Computed values

Task: estimate the DFT-LDA result for CoAgTe₄ (P2/m, monoclinic) (at 1 GPa).
Answer: DOS within ~0.2 eV of E_F 0.557 states/eV per atom

Task: estimate the HISS result for PdFe₈ (I4/mmm, tetragonal) (remark: doubtful: the cell isn't fully relaxed).
Answer: DOS within ~0.2 eV of E_F 0.448 states/eV per atom, spin polarization P close to the Fermi level -48.95 % and largest on-site spin moment 3.284 Bohr magnetons

Task: estimate the DFT (PBEsol) result for CaCdZn₂Te₄ (P4̄m2, tetragonal) (remark: without LO-TO splitting).
Answer: highest optical phonon frequency at Γ 234 cm-1

Q: What does hybrid DFT (HSE06) give for InGaS₂ (P2₁/m, monoclinic) (+2.4% biaxial strain in the (010) plane, other dimensions held)?
A: The theoretical band gap E_g is 1.62 eV.

Q: What does DFT-LDA give for CrAs₂ (Pnnm, orthorhombic) (remark: not the ground state)?
A: The atomic volume is 16.1 Å3/atom.

Q: What does rev-vdW-DF2 give for Pd2Si3 (P63/mmc)?
A: The atomic volume is 16.2 Å3/atom.

Task: estimate the hybrid DFT (HSE06) result for Mg₃Mn₂HgS₆ (P3m1, trigonal) (remark: not the ground state).
Answer: lowest zone-center optical phonon frequency (negative if imaginary) 28.22 cm-1

Task: estimate the PET-MAD-S 1.6+D3(BJ) (machine-learned potential) result for Rb₄AlGa₃Si₂Ge₂ (Imm2, orthorhombic) (+2.4% uniaxial strain along [001]).
Answer: strain energy 4.957 meV atom⁻¹ and uniaxial stress (+ tensile, − compressive) 2.219 GPa

Q: What does r2SCAN+rVV10 give for HfVTi₂S₈ (P3m1, trigonal)?
A: The theoretical band gap E_g is 0.00 eV.

Task: estimate the DFT (r2SCAN) result for CaAgGa3 (I-4m2).
Answer: DOS within ~0.2 eV of E_F 0.322 states/eV per atom, orientationally averaged unscreened plasma frequency 5.687 eV, ab-plane unscreened plasma frequency 5.487 eV, c-axis Drude plasma frequency 6.067 eV, ρ × λ (directional average) 13.82 10⁻¹⁶ Ω m² and ρ_0λ within the basal plane 14.86 10⁻¹⁶ Ω m²

Q: What does PET-OMAD-S (machine-learned potential) give for ZrAuGa (F4̄3m, cubic)?
A: The Hill shear modulus is 53.58 GPa, the Young's modulus (Voigt–Reuss–Hill average) is 142.2 GPa, the C11 is 188.5 GPa, the C12 is 111.1 GPa, the C44 is 66.62 GPa and the Poisson's ratio from the Hill-averaged bulk and shear moduli is 0.327.

Q: What does hybrid DFT (HSE06) give for MgHfPd2 (Fm-3m)?
A: The formation energy per atom is -0.82 eV atom⁻¹.

Q: What does PBEsol+DMFT give for AuNiSb₂ (P3̄m1, trigonal)?
A: The largest long-lived d-shell local moment in the paramagnetic state is 0.034 Bohr magnetons, the maximum equal-time d-shell moment is 0.955 Bohr magnetons and the mass enhancement factor is 1.101.

Q: What does DFT (PBEsol) give for RbLi₂SbBr₆ (R3̄, rhombohedral)?
A: The atomic volume is 33.4 Å3/atom.

Q: What does hybrid DFT (HSE06) give for TiPdCuIn (F-43m) (remark: without LO-TO splitting)?
A: The highest optical phonon frequency at Γ is 209 cm-1.

Q: What does Stillinger-Weber (force field) give for Cd₄SSe₃ (Pmn2₁, orthorhombic) (at 4.5 GPa)?
A: The atomic volume is 25.0 Å3/atom.